First-principles data

Within DD-r2SCAN, a vacancy on the N sublattice adjacent to an O substitutional on N (V_N–O_N) in GaN (gallium nitride) (charge-state-specific ground-state geometry) (remark: the pair may not be bound; its two charges lie on unlike sites or axes; not checked against measurements) is found to have a (2+/+) double donor level above the valence band of 2.65 eV, a pressure coefficient of ε(+2/+1) − EV of -9 meV/GPa and a ∂(E_CBM − ε(+2/+1))/∂P of 47 meV/GPa.
the gas-phase dissociative electron attachment e⁻ + C2F5Br → CF2Br⁻ + CF3 (parent molecule: bromopentafluoroethane) was studied in ωB97M-V//ωB97X-D3(BJ) (remark: not checked against measurements), where its 0 K thermochemical threshold energy equals 1.67 eV.
The reaction Sc(CH3)2* + F* + CH4(g) → Sc(CH3)3* + HF(g) at a top Sc atom (originally bonded to 5 F) on ScF3(100) at its fivefold site (1.62 nm² cell) was studied in rev-vdW-DF2//r2SCAN+rVV10 (remark: not checked against measurements), where its ΔE_rxn for the ligand-uptake step equals 2.78 eV.
An O substitutional on As (O_As) in AlAs (aluminum arsenide) was studied in HSE06 (remark: a charge may not be stable; this method missed its lab check on levels), where its full width at half maximum of the emission band at 300 K for hole capture at charge 0 equals 0.40 eV.
Within r2SCAN, one added water molecule (whole or as two hydroxyls) in amorphous In2O3 (charge 0, as two hydroxyls, with O bonded to In at 2.16 Å, In at 2.29 Å, In at 2.31 Å, and O bonded to In at 2.12 Å, In at 2.24 Å, In at 2.63 Å) (remark: a learned potential made the glass) is found to have a highest local vibrational mode frequency of the defect (harmonic, frozen host) of 3442 cm^-1 and an average net Bader charge on that O of -1.30 e.
A free-standing 1.12 nm thick (10-10) film of MoP (space group P-6m2) (8 atomic layers, unlike faces with the top one P-terminated, with 9.7 N atoms/nm² adsorbed in an ordered layer on the top face, 300 K, current along [1-210]) was studied in RPBE on rescaled r2SCAN geometries (remark: not checked against measurements), where its ballistic conductance per unit width equals 8.16 G₀/nm, its Sharvin conductance per unit cross section GSh/A equals 0.561 ×10¹⁵ S/m², its bulk-normalized ballistic conductance per area equals 0.928, its bulk-normalized conductivity (CRTA, same τ as bulk) equals 0.724 and its ballistic conductance normalized to the clean-film value in the same crystallographic direction equals 1.00.
Within PBE0-D3(BJ)//ωB97X-D3(BJ), the gas-phase dissociative ionization e⁻ + NHtBu → (CH3)2CNH⁺ + CH3 + 2 e⁻ (parent molecule: tert-butylaminyl radical) (remark: not checked against measurements) is found to have a 0 K thermochemical threshold energy of 9.55 eV.
Within HSE06 on r2SCAN geometries, the shifted antiphase boundary (APB) on the (110) plane of cubic InAs (indium arsenide) (space group F-43m) (rigidly shifted along the boundary plane from the ideal structure, periodicity 30 Å) (remark: not checked against measurements) is found to have a computed Eg without the fault of 0.345 eV.
Within CCSD(T) with measured sublimation enthalpies and rev-vdW-DF2's formation energy of the solid, the reaction RhH(PF3)4(g) + SiH4(g) → RhSi(s) + 4 PF3(g) + 5/2 H2(g) is found to have a reaction enthalpy ΔH at T = 298 K of 0.01 eV.
Within detailed balance with unit sticking on RPBE//rev-vdW-DF2, CHCCHCO/CoSi2(111) (Si-terminated) (remark: the same calculation in rev-vdW-DF2 missed its lab check on binding energies) is found to have a log10 k_des(200 °C) in s⁻¹ of 1.1, a log10 k_des(300 °C) in s⁻¹ of 4.5 and a log10 k_des(400 °C) in s⁻¹ of 6.9.
Within PBEsol, Y-doped wurtzite ZnO with Y on 8.33% of cation sites and charge-compensating vacancies on 4.17% of cation sites (zero stress, single Zn42Y4O48 SQS, monodomain state) (remark: not checked against measurements) is found to have a piezoelectric tensor component e31 of -0.78 C m⁻², a piezoelectric tensor component e15 of -0.60 C m⁻² and an e31,f piezoelectric coefficient of a substrate-clamped film of -1.30 C m⁻².
Within r2SCAN ΔSCF on r2SCAN+rVV10 geometries, an Al atom (bonded to 2 C and Cl, and to O of the surface) of intact adsorbed AlMe2Cl on bare, unpassivated (100) MgO (θ = 0.71 nm⁻²) (remark: its lab check passed, but had no case like this; its calibration, in a metal, may not carry over) is found to have a BE(Al 2p3/2) relative to E_vac of the surface prior to adsorption (single-line experimental calibration) of 77.61 eV.